Simulation summary

When the (110) surface plane of tetragonal Al2SSi (No. 122) (11.7 Å film) is calculated with HSE06, the calculated direct band gap is 1.281 eV.
We ran sX-LDA on the (11-20) surface plane of trigonal ordered Ga0.25Al0.75As0.25Sb0.75 (No. 156) (6.4 Å film) and found that its calculated direct band gap is 0.930 eV.
When the (100) surface plane of orthorhombic ordered Mg0.2Hg0.8Se0.2Te0.8 (No. 44) (9.1 Å film) is calculated with HSE06, the calculated direct band gap is 1.485 eV.
We ran HSE06 on Ra2Sn (Fm-3m) and found that its calculated direct band gap is 0.518 eV.
When KGeH3 (P21/m) is calculated with HSE06, the calculated direct band gap is 3.230 eV and the directionally averaged hole effective mass (harmonic mean) is 1.034 m_0.
When the (010) surface plane of monoclinic Be2MgS3 (No. 9) (10.9 Å film) is calculated with PBEsol+D3(BJ), the calculated direct band gap is 3.266 eV.
When the (11-20) surface plane of rhombohedral Br6Cs2HgSn (No. 148) (12.0 Å film) is calculated with mBEEF, the calculated direct band gap is 1.705 eV.
We ran HSE06 on the (100) surface plane of orthorhombic silver indium sulfide (No. 31) (4.1 Å film) and found that its calculated direct band gap is 2.588 eV. When bulk AgInS2 (tetragonal chalcopyrite, I-42d) is measured, the band gap is 1.87 eV.